Simulation summary

[hybrid DFT (HSE06)] monoclinic hafnium(IV) oxide (P2_1/c, #14), (N_O–Sn_Hf) defect complex, charge 0, spin 1/2, on the O site with 3 Hf at a mean 2.08 Å, about C1 symmetry, nucleus: O with 3 Hf at 2.03 to 2.14 Å, 2.87 Å from the atom with the most spin (remark: this charge is never the stable one): ¹⁷O principal hyperfine coupling constant (smallest in magnitude) = -2.42 MHz, ¹⁷O A-tensor eigenvalue of intermediate magnitude = -2.67 MHz, largest-magnitude principal value of the ¹⁷O hyperfine tensor = -15.8 MHz, core contribution to the ¹⁷O Fermi contact term = 3.52 MHz
[DFT (r2SCAN)] Al_Cd-doped wurtzite CdS (P63mc, 2.78% of Cd sites, 5.5×10²⁰ cm⁻³), periodic doping with neutral atoms, cell held at the pristine r2SCAN+rVV10 size and shape (remark: not checked against measurements): mean Δa/a_0 (free cell) = -0.070 %, c-axis lattice strain upon cell relaxation = 0.074 %, fractional change in lattice spacing normal to c if the supercell were relaxed = -0.142 %, fractional lattice constant change divided by dopant number density = -1.27 Å³, computed bandgap shift caused solely by the dopants' lattice strain = 0.001 eV
[r²SCAN+rVV10] fluorinated rutile GeO2(110), with 5.6 terminal F and 5.6 bridging F per nm², etch step *GeF + HCl(g) → *GeF-Cl + H (on 1 O) (HCl splitting its H-Cl bond), 1.07 nm² cell (remark: not checked against measurements; other bonds change too; sensitive to the slab's thickness): ΔE (separated reactants → product) = 1.53 eV
[r²SCAN+rVV10] OH-terminated α-quartz SiO2(0001) (geminal silanols, 9.7 OH/nm²), etch step (*O)2SiCl2 + HCl(g) → (*O)SiCl3 + *OH (HCl breaking the Si-O back bond), 1.44 nm² surface cell (remark: not checked against measurements): reactant adsorption energy (negative if bound) = -0.30 eV, ΔE (separated reactants → product) = 0.86 eV, reaction energy at the most favourable site found (product relative to separated reactants) = 0.15 eV
[ωB97M-V//ωB97X-D3(BJ)] homogeneous gas-phase protolytic reaction between W(NH2)Cl5 and NH3 producing W(NH2)2Cl4 and HCl (remark: this method missed its lab check on transition metals' reaction enthalpies): heat of reaction ΔH at 298 K = -11.3 kJ/mol, reaction free energy ΔG at 100 °C and 1 bar = -5.3 kJ/mol, reaction free energy ΔG at 200 °C and 1 bar = -3.7 kJ/mol, reaction free energy ΔG at 300 °C and 1 bar = -2.3 kJ/mol, reaction free energy ΔG at 400 °C and 1 bar = -0.9 kJ/mol
[hybrid DFT (HSE06)] silicon vacancy near the interface of SiO2 with the (001) surface of relaxed Si0.5Ge0.5, 0.8 Å into the Si0.5Ge0.5 from interface 2, at a site bonded to 1 Ge + 2 O + 1 Si (remark: one site in one model; the defect moves or rebonds away from this site; this method missed its lab check): ε(0/-1) − E_VBM, Si0.5Ge0.5 = 0.28 eV, thermodynamic transition level (0/-1), energy below the conduction band edge of Si0.5Ge0.5 = 0.64 eV, thermodynamic transition level ε(0/-1) relative to the valence band maximum of amorphous SiO2 = 4.54 eV, E_C − E_t (0/-1, a-SiO2) = 2.93 eV, ε(-1/-2) − E_VBM, Si0.5Ge0.5 = 0.63 eV, thermodynamic transition level (-1/-2), energy below the conduction band edge of Si0.5Ge0.5 = 0.30 eV
[HSE06 on r²SCAN geometries] amorphous In-Ga oxide (In:Ga = 1:2), O atom (bonded to 2 In and 2 Ga at 1.88 to 2.36 Å), defect-free, quenched sample 6 (remark: such values missed their lab check; a learned potential made the glass): ¹⁷O quadrupole coupling constant (C_Q) = -2.54 MHz
[r²SCAN+rVV10] amorphous-phase Zr2Al2O7, one N2 molecule, guest stationary in the most stable position of one cell, its centre 1.86 Å from the nearest atom of the empty glass, nearest guest–host pair N–O at 2.28 Å (remark: a learned potential made the glass; for the intact gas, which may also react with the glass): net molecular charge (Bader) = -0.23 e, bond length of the molecule = 1.129 Å, maximum displacement d_max of any glass atom = 0.61 Å, strain energy of the glass network = 0.88 eV